{"formula": "GaBP2", "sg": "P3m1, #156", "case": "+1.6% biaxial strain in the (11-20) plane", "xc": "HSE06 hybrid DFT", "calculated minimum direct band gap [eV]": 1.227}
{"formula": "K2In2S3Te", "sg": "C2, #5", "case": "+2% biaxial strain in the (010) plane, other dimensions held", "xc": "r2SCAN meta-GGA", "calculated minimum direct band gap [eV]": 2.201}
{"formula": "W2Mo2SeTe7", "sg": "Cm", "case": "-1% biaxial strain in the (100) plane", "xc": "r²SCAN+rVV10", "calculated minimum direct band gap [eV]": 1.000}
{"formula": "GaAl7P2As6", "sg": "Pm, #6", "case": "+2% biaxial strain in the (100) plane, other dimensions held", "xc": "HSE06 hybrid DFT", "calculated minimum direct band gap [eV]": 2.048, "strain energy [meV atom⁻¹]": 9.480, "⟨σ_∥⟩ (tension positive) [GPa]": 3.474}
{"formula": "Ba2SrWO6", "sg": "C2/m, #12", "xc": "r²SCAN0", "calculated minimum direct band gap [eV]": 5.514}
{"formula": "C7H8N4Te", "sg": "P21, #4", "case": "-3% biaxial strain in the (010) plane", "xc": "LAK", "calculated minimum direct band gap [eV]": 1.836}
{"formula": "NS2", "sg": "P42nm", "case": "at 8 GPa", "xc": "r²SCANh", "calculated minimum direct band gap [eV]": 1.792}
{"formula": "stibnite Sb2S3", "sg": "Pnma", "case": "+1.5% shear strain between [001] and [010]", "xc": "HSE06+D3", "calculated minimum direct band gap [eV]": 2.003, "strain energy [meV atom⁻¹]": 0.513, "shear stress component [GPa]": 0.456, "lab value": "unstrained Sb2S3 (Pnma): smallest direct gap 1.72 eV (single crystal, direct, optical absorption)"}
{"formula": "MgGa2O4", "sg": "Pnma, #62", "case": "+1.12% shear strain between [100] and [010]", "xc": "M05", "calculated minimum direct band gap [eV]": 5.836}
{"formula": "NaScBi2O6", "sg": "R3", "xc": "revPBE0", "calculated minimum direct band gap [eV]": 2.378}
{"formula": "BaSn2Te3", "sg": "P-3m1", "case": "-1.2% uniaxial strain along [0001]", "xc": "HSE06 hybrid DFT", "calculated minimum direct band gap [eV]": 0.956, "strain energy [meV atom⁻¹]": 0.652, "σ (uniaxial, tension positive) [GPa]": -0.472}
{"formula": "WMoSSe3", "sg": "P21/m, #11", "case": "at 0.5 GPa", "xc": "r²SCAN+D3(BJ)", "calculated minimum direct band gap [eV]": 1.427}
{"formula": "CdHg2Zn2Te5", "sg": "R3m, #160", "xc": "r²SCAN+D3(BJ)", "calculated minimum direct band gap [eV]": 0.394}
{"formula": "Mg2LaTaO6", "sg": "R-3", "case": "+3% uniaxial strain along [11-20], other dimensions held", "xc": "HSE06 hybrid DFT", "calculated minimum direct band gap [eV]": 5.711, "strain energy [meV atom⁻¹]": 9.443, "σ (uniaxial, tension positive) [GPa]": 8.050}
{"formula": "CS14", "sg": "R-3m", "case": "at 8 GPa", "xc": "evGW0@r²SCAN", "calculated minimum direct band gap [eV]": 3.598}
{"formula": "LiTaSe3", "sg": "R3c, #161", "xc": "QSGW", "calculated minimum direct band gap [eV]": 1.362}
{"formula": "Sr2Pb4I11Br", "sg": "Pm, #6", "xc": "r²SCAN+rVV10", "calculated minimum direct band gap [eV]": 2.692}
{"formula": "Na2ScInCl6", "sg": "R3, #146", "case": "+1.5% uniaxial strain along [1-100]", "xc": "r2SCAN meta-GGA", "calculated minimum direct band gap [eV]": 2.819}
{"formula": "CsBrF6", "sg": "R-3m", "xc": "RS-DDH", "calculated minimum direct band gap [eV]": 7.188}
{"formula": "LaCsSeTe", "sg": "R3m, #160", "xc": "DSH", "calculated minimum direct band gap [eV]": 3.452}
{"formula": "Ruddlesden-Popper Ba4Zr3S10", "sg": "I4/mmm, #139", "xc": "r2SCAN meta-GGA", "calculated minimum direct band gap [eV]": 1.120}
{"formula": "GaAl3PAs3", "sg": "P3m1, #156", "xc": "HSE06 hybrid DFT", "calculated minimum direct band gap [eV]": 2.175}
{"formula": "C3H9ClSn", "sg": "P21/m, #11", "case": "at 4 GPa", "xc": "PBEsol+D3(BJ)", "calculated minimum direct band gap [eV]": 5.062}
{"formula": "InAl2P2Bi", "sg": "Imm2, #44", "xc": "HSE06 hybrid DFT", "calculated minimum direct band gap [eV]": 0.610}